First-principles data

| Formula | Case | Functional | Remark | Result |
|---|---|---|---|---|
| decomposition SiHF3* → SiHF2* + F* over MnP-structured RhSi (011), Si termination, axes b < a < c | - | rev-vdW-DF2 | this method missed its lab check; only an estimate, as no saddle converged; the top lies below the separated reactants or products | activation barrier from the adsorbed reactant -0.05 eV; energy of the transition state relative to the gas-phase reactant -0.29 eV |
| reaction RhCp(CO)2* → RhCp(CO)* + CO* on Rh(111) precovered with 5.1 H per nm² | periodic surface cell of 1.57 square nanometres | r²SCAN+rVV10//rev-vdW-DF2 | the same calculation in rev-vdW-DF2 missed its lab check on clean surfaces' barriers; the slab's lower magnetic state isn't used | activation barrier from the adsorbed reactant 0.10 eV; energy of the transition state relative to the gas-phase reactant -3.52 eV; energy of the transition state less that on the clean surface, both relative to the gas 0.08 eV |
| detachment of (CH3)3CNH from the Mo center of Mo((CH3)3CNH)(NH3)* yielding Mo(NH3)* and (CH3)3CNH* on the Mo/N termination of β-Mo2N(001) | - | rev-vdW-DF2 | this method missed its lab check | activation barrier from the adsorbed reactant 0.70 eV |
| bond scission of adsorbed SiHCl that gives SiH* and Cl* on nickel (111) | - | RPBE//rev-vdW-DF2 | - | activation barrier from the adsorbed reactant 0.19 eV |
| bond scission of adsorbed RuOF3 that gives RuOF2* and F* on ruthenium (0001) | - | r²SCAN+rVV10//rev-vdW-DF2 | the same calculation in rev-vdW-DF2 missed its lab check | activation barrier from the adsorbed reactant 0.49 eV |
| the reaction CNH* → CN* + H* on Si-terminated PtSi(011) (axes b < a < c) | - | r²SCAN+rVV10//rev-vdW-DF2 | the same calculation in rev-vdW-DF2 missed its lab check; the saddle is mainly another motion than the bond's breaking | activation barrier from the adsorbed reactant 0.26 eV |
| transfer of the cyclopentadienyl ring from adsorbed CpAl(N(CH3)2)2 to the Al/Sc-terminated Al3Sc(111) surface to leave adsorbed Al(N(CH3)2)2 | - | r²SCAN+rVV10//rev-vdW-DF2 | the same calculation in rev-vdW-DF2 missed its lab check | activation barrier from the adsorbed reactant 0.31 eV; energy of the transition state relative to the gas-phase reactant -1.89 eV |
| ZnCl* + * → Zn* + Cl* on Ir(111), with * a surface site | - | r²SCAN+rVV10//rev-vdW-DF2 | the same calculation in rev-vdW-DF2 missed its lab check | activation barrier from the adsorbed reactant 0.56 eV |
| SiClF2(ads) → SiF2(ads) + Cl(ads) on Si-terminated Mo3Si(110) | - | optB88-vdW//rev-vdW-DF2 | the same calculation in rev-vdW-DF2 missed its lab check | activation barrier from the adsorbed reactant 0.46 eV |
| N–O bond scission of NO* to N* + O* over the Si termination of tetragonal MoSi2(112) | - | RPBE//rev-vdW-DF2 | the surface itself rearranges | activation barrier from the adsorbed reactant 0.15 eV |
| dissociation of adsorbed CH3CH(CH3)NH2 into adsorbed CH3CH(CH3)NH and H on the Ni/Si-terminated NiSi(111) surface | - | r²SCAN+rVV10//rev-vdW-DF2 | the same calculation in rev-vdW-DF2 missed its lab check | activation barrier from the adsorbed reactant 0.85 eV; energy of the transition state relative to the gas-phase reactant -0.95 eV |
| bond scission of adsorbed CH3N(CH2)CH2 that gives CH3N(CH)CH2* and H* on molybdenum (110) | - | RPBE//rev-vdW-DF2 | - | activation barrier from the adsorbed reactant 0.64 eV |
| dissociation of adsorbed CH3C(C)CH2 into adsorbed CH3C(C)CH and H on the Al/Ni-terminated NiAl(110) surface | - | RPBE//rev-vdW-DF2 | - | activation barrier from the adsorbed reactant 1.23 eV |
| elementary step RuCl4* → RuCl3* + Cl* on the Ru/Si-terminated (110) surface of RuSi in the CsCl structure type | - | rev-vdW-DF2 | this method missed its lab check; further bonds break past the saddle | activation barrier from the adsorbed reactant 0.36 eV; energy of the transition state relative to the gas-phase reactant -3.98 eV |
| reaction Pt(MeCp)* → Pt* + (MeCp)* on Pt(111) | - | rev-vdW-DF2 | this method missed its lab check | activation barrier from the adsorbed reactant 0.60 eV |
| CH3CHCH(ads) → CH2CHCH(ads) + H(ads) on Si-terminated TaSi2(10-12) | - | r²SCAN+rVV10//rev-vdW-DF2 | the same calculation in rev-vdW-DF2 missed its lab check | activation barrier from the adsorbed reactant 1.45 eV |
| CH2NC(ads) → CH2(ads) + CN(ads) on mixed-terminated (Co/Si) CoSi(100) | - | RPBE//rev-vdW-DF2 | - | activation barrier from the adsorbed reactant 1.01 eV |
| the reaction SiCH3* → CH3* + Si* on Si-terminated ZrSi2(021) (axes c < a < b) | - | RPBE//rev-vdW-DF2 | - | activation barrier from the adsorbed reactant 1.85 eV |
| the reaction Al(CH3CH(CH2)CH3)(EtCp)* → Al(EtCp)* + CH3CH(CH2)CH3* on Al/Co-terminated CoAl(110) | - | optB88-vdW//rev-vdW-DF2 | the same calculation in rev-vdW-DF2 missed its lab check; the program warned about an electronic state | activation barrier from the adsorbed reactant 1.00 eV |
| Rh(CH2CHCH2)_ads → Rh_ads + CH2CHCH2_ads step on the Al/Rh-terminated RhAl(110) surface | - | r²SCAN+rVV10//rev-vdW-DF2 | the same calculation in rev-vdW-DF2 missed its lab check; DFT didn't follow the whole path | activation barrier from the adsorbed reactant 1.06 eV |
| reaction Ti(CH3CH(CH3)O)4(NH3)* → Ti(CH3CH(CH3)O)3(NH3)* + CH3CH(CH3)O* on N/Ti-terminated TiN(100) | - | rev-vdW-DF2 | this method missed its lab check | activation barrier from the adsorbed reactant 1.09 eV |
| N loss from CH3C(CH2)N* to give CH3CCH2* and N* on N-terminated ε-TaN(10-11) | - | RPBE//rev-vdW-DF2 | - | activation barrier from the adsorbed reactant 1.34 eV |
| splitting of surface-bound HI into adsorbed hydrogen and iodine atoms on Al-terminated Al3Ti(110) | - | rev-vdW-DF2 | this method missed its lab check; the saddle has no imaginary mode on a rigid slab; the top lies below the separated reactants or products | activation barrier from the adsorbed reactant -0.02 eV; energy of the transition state relative to the gas-phase reactant -0.32 eV |
| dissociation of adsorbed CH3Cl into CH3* and Cl* on Si-terminated t-WSi2(112) (tetragonal) | - | optB88-vdW//rev-vdW-DF2 | the same calculation in rev-vdW-DF2 missed its lab check | activation barrier from the adsorbed reactant 0.56 eV; energy of the transition state relative to the gas-phase reactant 0.17 eV |